compound	space group	system	experimental value	functional	result
monoclinic LSO	P2$_1$/c	Lu-site Nb (site 2 of 2), 1 in every 8 substituted	-	HSE06	a-axis lattice constant 9.061 Å; lattice parameter b 6.596 Å; lattice parameter c 6.630 Å; mean dopant-site bond length (CN = 7) 2.228 Å; ΔV/V (per-atom volumes) -0.756 %
orthorhombic Al$_3$GaP$_2$As$_2$	Amm2	As-site Ge, 1 in every 8 substituted	-	r2SCAN	a-axis lattice constant 3.912 Å; lattice parameter b 7.884 Å; lattice parameter c 11.24 Å; mean dopant-site bond length (CN = 4) 2.451 Å; ΔV/V (per-atom volumes) 0.289 %
monoclinic In$_2$Ag$_2$Au$_3$	C2/m	-	-	PBEsol	a-axis lattice constant 9.216 Å; lattice parameter b 4.166 Å; lattice parameter c 6.660 Å; crystal density 13.60 g/cm^3; average nearest-neighbor distance 2.884 Å; conventional unit cell angle β 98.23 °
A15 Nb3Si	Pm-3n	-	a = 5.091 Å (A15)	r2SCAN	a-axis lattice constant 5.098 Å
titanium disulfide	-	two-dimensional (2D) nanosheet	-	r2SCAN	a-axis lattice constant 3.424 Å; vertical distance between the top and bottom atoms 2.806 Å
hexagonal MgCa$_5$	P-6m2	-	-	r2SCAN	a-axis lattice constant 3.876 Å; lattice parameter c 18.47 Å; crystal density 1.552 g/cm^3; average nearest-neighbor distance 3.698 Å; minimum nearest-neighbour distance 3.520 Å
rhombohedral Cu$_2$TeCl$_6$	R-3	-	-	HSE06+D3	a-axis lattice constant 6.504 Å; lattice parameter c 18.67 Å; crystal density 3.404 g/cm^3; average nearest-neighbor distance 2.283 Å; average spacing between neighboring layers 6.223 Å
ZrCu4Al	F-43m	Cd substituting for Al, 25% Cd	-	r2SCAN	a-axis lattice constant 6.935 Å; mean dopant-site bond length (CN = 16) 2.928 Å; ΔV/V (per-atom volumes) 0.935 %
trigonal Co$_2$Fe	P-3m1	Fe-site Cu, 1 in every 12 substituted	-	r2SCAN	a-axis lattice constant 3.993 Å; lattice parameter c 4.887 Å; mean dopant-site bond length (CN = 8) 2.479 Å; ΔV/V (per-atom volumes) -0.078 %
monoclinic Ga$_3$BNP$_3$	Cm	-	-	r2SCAN	a-axis lattice constant 7.073 Å; lattice parameter b 7.121 Å; lattice parameter c 5.987 Å; crystal density 4.392 g/cm^3; average nearest-neighbor distance 1.918 Å; conventional unit cell angle β 124.9 °
c-silicon	-	substitutional Nb, 1 in every 32 substituted	-	r2SCAN	a-axis lattice constant 5.468 Å; mean dopant-site bond length (CN = 4) 2.514 Å; ΔV/V (per-atom volumes) 1.563 %
monoclinic Al$_{11}$Ga$_4$SiP$_4$Sb$_{12}$	Cm	-	-	r2SCAN	a-axis lattice constant 13.85 Å; lattice parameter b 16.89 Å; lattice parameter c 10.07 Å
Pd8AuSn2	Immm	-	-	r2SCAN	a-axis lattice constant 4.167 Å; lattice parameter b 7.261 Å; lattice parameter c 12.06 Å; crystal density 11.70 g/cm^3; average nearest-neighbor distance 2.713 Å; minimum nearest-neighbour distance 2.687 Å
rhombohedral AlGa$_3$As$_4$	R3m	-	-	r2SCAN	a-axis lattice constant 4.010 Å; lattice parameter c 78.54 Å
scheelite-type lutetium orthovanadate	-	-	-	r2SCAN	a-axis lattice constant 4.970 Å; lattice parameter c 10.99 Å
orthorhombic SnAl$_2$O$_5$	Cmcm	Sn-site vanadium, 1 in every 6 substituted	-	r2SCAN	a-axis lattice constant 3.618 Å; lattice parameter b 9.537 Å; lattice parameter c 10.02 Å; mean dopant-site bond length (CN = 6) 1.977 Å; ΔV/V (per-atom volumes) -1.255 %
RbCaH3	Pm-3m	Y substituting for Ca, 25% Y	-	r2SCAN	a-axis lattice constant 4.498 Å; mean dopant-site bond length (CN = 6) 2.199 Å; ΔV/V (per-atom volumes) -1.120 %
hexagonal Ni$_4$CaBaGe$_2$	P-6m2	-	-	r2SCAN	a-axis lattice constant 4.095 Å; lattice parameter c 10.45 Å
AuSb2S2	P-1	-	-	rVV10	a-axis lattice constant 3.934 Å; lattice parameter b 7.384 Å; lattice parameter c 9.180 Å
orthorhombic K$_5$H$_4$F	Immm	-	-	HSE06	a-axis lattice constant 3.954 Å; lattice parameter b 5.592 Å; lattice parameter c 19.82 Å
monoclinic Ag$_3$SiF$_7$	Cm	Ag-site Pb (3-fold site), 1 in every 9 substituted	-	PBEsol	a-axis lattice constant 8.786 Å; lattice parameter b 7.333 Å; lattice parameter c 5.722 Å; average distance from the dopant site to its nearest neighbor 2.269 Å; ΔV/V (per-atom volumes) 3.575 %
trigonal Sn$_3$Ge$_3$Se$_5$Te	P3m1	-	-	PBEsol	a-axis lattice constant 4.087 Å; lattice parameter c 20.45 Å
monoclinic Al$_5$Ni$_2$Zr	C2/m	Zr-site Sc, 1 in every 4 substituted	-	r2SCAN	a-axis lattice constant 5.645 Å; lattice parameter b 5.645 Å; lattice parameter c 7.781 Å; mean dopant-site bond length (CN = 12) 2.895 Å; ΔV/V (per-atom volumes) 0.086 %
PdTiP	-	(001)-cut slab, with a thickness of about 11 Å, orientation given in the ordered crystal's own axes	-	PBEsol	a-axis lattice constant 3.687 Å; lattice parameter b 6.233 Å; average nearest-neighbor distance 2.433 Å; vertical distance between the top and bottom atoms 9.436 Å